First-principles data

We ran HSE06 + SOC on free holes in Sb2Se2S (R-3m, rhombohedral) and found that its Seebeck coefficient at 900 K (doping 1e+18 per cm³) is 35 μV/K, its Seebeck coefficient at 900 K (doping 1e+19 per cm³) is 246 μV/K, its Seebeck coefficient at 900 K (doping 1e+20 per cm³) is 221 μV/K and its Seebeck coefficient at 900 K (doping 1e+21 per cm³) is 104 μV/K.